Calculated properties

## Mn₅GeSi₂ (#38), Gaᵢ defect
r2SCAN results
interstitial gallium binding energy: -1.27 eV
partial atomic volume of a single added Ga atom: 11.5 Å³
change in the cell's net magnetic moment due to a single gallium interstitial: -1.48 μ_B

## TiW₇ (#229), Gaᵢ defect
r2SCAN results
interstitial gallium binding energy: -7.43 eV
partial atomic volume of a single added Ga atom: 21.3 Å³
change in the cell's net magnetic moment due to a single gallium interstitial: 0.00 μ_B

## ordered Hf₀.₅Ti₂.₅C₂ (#12), Gaᵢ defect
r2SCAN results
interstitial gallium binding energy: -1.47 eV
partial atomic volume of a single added Ga atom: 16.5 Å³
change in the cell's net magnetic moment due to a single gallium interstitial: 0.00 μ_B

## Zr₆C₃O₂ (#12), Gaᵢ defect
r2SCAN results
interstitial gallium binding energy: -2.12 eV
partial atomic volume of a single added Ga atom: 16.5 Å³
change in the cell's net magnetic moment due to a single gallium interstitial: 0.00 μ_B

## MgZr₄N₅ (#87), Gaᵢ defect
r2SCAN results
remark: with one N atom pushed out of its site, with the framework broken
interstitial gallium binding energy: -8.31 eV

## Mn5Si3-type Zr5Si3 (P63/mcm), interstitial Ga
r2SCAN results
remark: with one Si atom pushed out of its site, with the framework broken
interstitial gallium binding energy: 0.01 eV

## Sc₅Si₃ (#193), Gaᵢ defect
r2SCAN results
interstitial gallium binding energy: -0.54 eV
partial atomic volume of a single added Ga atom: 18.3 Å³
change in the cell's net magnetic moment due to a single gallium interstitial: 0.00 μ_B

## Ni₂Pt₃ (#2), Gaᵢ defect
r2SCAN results
remark: with one Ni atom pushed out of its site, with the framework broken
interstitial gallium binding energy: -1.34 eV